DFT results

MnPdCoFe<sub>3</sub> (P3m1, No. 156), under 10 GPa
functional: r²SCAN
a: 4.063 Å
c-axis length: 5.052 Å
calculated density: 8.918 g/cm³
nearest-neighbor distance averaged over all atoms: 2.433 Å
shortest Mn–neighbor distance in the first coordination shell: 2.488 Å
first-shell Mn bond distance (max.): 2.995 Å